Computed values

formula  symmetry  case  functional  remark  result
ZnTe  F-43m  Co on Zn's site, net spin 3 μB at charge 0 and 2 μB at charge -1  HISS  -  mass-weighted displacement ΔQ between the charge states (0/-1) 2.55 amu^½ Å; largest displacement of an atom between the charge states (0/-1) 0.12 Å
ordered Hf$_{0.5}$Zr$_{0.5}$O$_2$  Pc  C on the O site ($\mathrm{C_{O}}$), on the O site with 2 Hf + 2 Zr neighbours at a mean 2.19 Å, net spin 1 μB at charge -1 and 0 μB at charge -2  HSE  one charge is never the lowest (negative U)  mass-weighted displacement ΔQ between the charge states (-1/-2) 2.64 amu^½ Å; largest displacement of an atom between the charge states (-1/-2) 0.11 Å
w-AlN  -  Sb on the N site ($\mathrm{Sb_{N}}$), net spin 0 μB at charge +4 and 1 μB at charge +3, in a metastable form at charge +3  HISS  one charge is never the lowest (negative U); the spin is unsure; an unsure charge correction  mass-weighted displacement ΔQ between the charge states (+4/+3) 5.69 amu^½ Å; largest displacement of an atom between the charge states (+4/+3) 0.45 Å
beta-Si$_3$N$_4$  P6$_3$/m  B–C complex ($\mathrm{B_{Si}}$–$\mathrm{C_{N}}$), on the N site with 3 Si neighbours at a mean 1.73 Å, net spin 0 μB at charge +2 and 1 μB at charge +1  r²SCAN  one charge would lose its carrier to a band  mass-weighted displacement ΔQ between the charge states (+2/+1) 3.55 amu^½ Å; largest displacement of an atom between the charge states (+2/+1) 0.52 Å
wurtzite GaN  P63mc  Al on Ga's site next to a vacancy of Ga, net spin 2 μB at charge -1 and 1 μB at charge -2  DD-r2SCAN  -  mass-weighted displacement ΔQ between the charge states (-1/-2) 1.63 amu^½ Å; largest displacement of an atom between the charge states (-1/-2) 0.10 Å
zinc-blende Si$_{0.5}$Ge$_{0.5}$  F-43m  H–O complex ($\mathrm{H_{i}}$–$\mathrm{O_{i}}$), an ordered alloy, net spin 0 μB at charge +1 and 1 μB at charge 0, in a metastable form at charge 0  HSE  one charge is never the lowest (negative U); one charge would lose its carrier to a band; depends on the cell's size  mass-weighted displacement ΔQ between the charge states (+1/0) 0.81 amu^½ Å; largest displacement of an atom between the charge states (+1/0) 0.06 Å
monoclinic ZrO$_2$  -  Be on the Zr site ($\mathrm{Be_{Zr}}$), net spin 1 μB at charge -1 and 0 μB at charge -2  DD-r2SCAN  it has rearranged away from the named sites; one charge is never the lowest (negative U)  mass-weighted displacement ΔQ between the charge states (-1/-2) 2.51 amu^½ Å; largest displacement of an atom between the charge states (-1/-2) 0.21 Å
near-interfacial oxygen vacancy in the HfO$_2$/GaN(0001) system  -  3.0 Å into the amorphous HfO2 from interface 1, the Ga face, (0001), of GaN against HfO2, at a site bonded to 3 Hf  HSE  one site in one model; one charge is only metastable; the glass itself may hold the carrier; the defect moves or rebonds away from this site; a lower structure may be missing; this method missed its lab check; includes rebonding  mass-weighted displacement ΔQ between the charge states (+2/0) 15.5 amu^½ Å
α-Al$_2$O$_3$  -  Ta on the Al site ($\mathrm{Ta_{Al}}$), net spin 1 μB at charge -3 and 0 μB at charge -4, in a metastable form at charge -3  HISS  one charge is never the lowest (negative U); an unsure charge correction  mass-weighted displacement ΔQ between the charge states (-3/-4) 1.87 amu^½ Å; largest displacement of an atom between the charge states (-3/-4) 0.18 Å
zinc-blende GaAs  -  As–H complex ($\mathrm{As_{Ga}}$–$\mathrm{H_{i}}$), net spin 0 μB at charge +1 and 1 μB at charge 0, in a metastable form at charge +1  HISS  one charge is never the lowest (negative U)  mass-weighted displacement ΔQ between the charge states (+1/0) 1.62 amu^½ Å; largest displacement of an atom between the charge states (+1/0) 0.07 Å
monoclinic InGaZnO$_4$  P2/m  Li–F complex ($\mathrm{Li_{Zn}}$–$\mathrm{F_{i}}$), with its cations ordered, net spin 4 μB at charge +2 and 3 μB at charge +1  DD-r2SCAN  the same atoms are lower as another defect  mass-weighted displacement ΔQ between the charge states (+2/+1) 3.72 amu^½ Å; largest displacement of an atom between the charge states (+2/+1) 0.28 Å
diamond cubic Si  -  B–Te complex ($\mathrm{B_{Si}}$–$\mathrm{Te_{Si}}$), net spin 0 μB at charge +1 and 1 μB at charge 0  DD-r2SCAN  depends on the cell's size  mass-weighted displacement ΔQ between the charge states (+1/0) 0.39 amu^½ Å; largest displacement of an atom between the charge states (+1/0) 0.03 Å
rutile GeO$_2$  -  Fe on the Ge site ($\mathrm{Fe_{Ge}}$), net spin 4 μB at charge 0 and 5 μB at charge -1, in a metastable form at charge 0  HISS  -  mass-weighted displacement ΔQ between the charge states (0/-1) 1.30 amu^½ Å; largest displacement of an atom between the charge states (0/-1) 0.11 Å
cubic BAs  -  H interstitial ($\mathrm{H_{i}}$), net spin 1 μB at charge 0 and 0 μB at charge -1, in a metastable form at charge 0  HISS  -  mass-weighted displacement ΔQ between the charge states (0/-1) 1.99 amu^½ Å; largest displacement of an atom between the charge states (0/-1) 0.45 Å
tetragonal ZrSiO$_4$  I4$_1$/amd  vacancy on the Si sublattice ($\mathrm{V_{Si}}$), net spin 0 μB at charge -2 and 1 μB at charge -3, in a metastable form at charge -2  HISS  one charge is never the lowest (negative U)  mass-weighted displacement ΔQ between the charge states (-2/-3) 6.40 amu^½ Å; largest displacement of an atom between the charge states (-2/-3) 1.20 Å
zinc-blende GaSb  F-43m  vacancy on the Sb sublattice ($\mathrm{V_{Sb}}$), net spin 0 μB at charge +1 and 1 μB at charge 0  r²SCAN  one charge is never the lowest (negative U)  mass-weighted displacement ΔQ between the charge states (+1/0) 6.79 amu^½ Å; largest displacement of an atom between the charge states (+1/0) 0.72 Å
zinc-blende GaP  F-43m  antisite P on the Ga sublattice ($\mathrm{P_{Ga}}$), net spin 0 μB at charge +2 and 1 μB at charge +1  HSE  -  mass-weighted displacement ΔQ between the charge states (+2/+1) 2.74 amu^½ Å; largest displacement of an atom between the charge states (+2/+1) 0.26 Å
diamond-cubic Ge  Fd-3m  vacancy–O complex ($\mathrm{V_{Ge}}$–$\mathrm{O_{i}}$), net spin 0 μB at charge 0 and 1 μB at charge -1  HISS  -  mass-weighted displacement ΔQ between the charge states (0/-1) 2.75 amu^½ Å; largest displacement of an atom between the charge states (0/-1) 0.13 Å
interstitial H near the interface of amorphous Al2O3 on SnO(001)  -  0.0 Å into the SnO from interface 1, bonded to 1 O at charge +1, bonded to 1 Sn at charge -1  HSE06+D3(BJ)  one site in one model; one charge is only metastable; its depth differs with its charge; this method missed its lab check; includes rebonding  mass-weighted displacement ΔQ between the charge states (+1/-1) 12.2 amu^½ Å
non-bridging O bonded to one Al near the a-Al$_2$O$_3$/1L WSe$_2$ interface  -  1.2 Å into the amorphous Al2O3 from interface 2  HSE06+D3(BJ)  one site in one model; one charge is only metastable; includes a wider rearrangement of the stack; not converged with the cell's size; this method missed its lab check; includes rebonding  mass-weighted displacement ΔQ between the charge states (+1/0) 6.9 amu^½ Å
Hf on Si's site near the interface of HfO2 on Si(001)  -  8.1 Å into the Si from interface 2, the lower (001) face of Si against HfO2, at a site bonded to 4 Si  HSE  one site in one model; one charge is only metastable; includes a wider rearrangement of the stack; its depth differs with its charge; includes rebonding  mass-weighted displacement ΔQ between the charge states (+2/0) 29.4 amu^½ Å
rutile TiO$_2$  -  Tc on the Ti site ($\mathrm{Tc_{Ti}}$), net spin 2 μB at charge +1 and 3 μB at charge 0  HSE  depends on the cell's size  mass-weighted displacement ΔQ between the charge states (+1/0) 3.20 amu^½ Å; largest displacement of an atom between the charge states (+1/0) 0.16 Å
monoclinic HfO$_2$  P2$_1$/c  Ca–vacancy complex ($\mathrm{Ca_{Hf}}$–$\mathrm{V_{O}}$), on the O site with 3 Hf neighbours at a mean 2.08 Å, net spin 1 μB at charge +1 and 0 μB at charge 0  DD-r2SCAN  one charge is never the lowest (negative U)  mass-weighted displacement ΔQ between the charge states (+1/0) 3.28 amu^½ Å; largest displacement of an atom between the charge states (+1/0) 0.24 Å
Ga_Si near the interface of the SiO$_2$-capped polar faces of Al$_{0.25}$Ga$_{0.75}$N  -  1.2 Å into the amorphous SiO2 from interface 2, the N face, (000-1), of Al0.25Ga0.75N against SiO2, at a site bonded to 1 N + 3 O  HSE  one site in one model; a metastable level; includes a wider rearrangement of the stack; involves a charge at which the stack's own anions bond to each other; this method missed its lab check; includes rebonding  mass-weighted displacement ΔQ between the charge states (+1/0) 14.7 amu^½ Å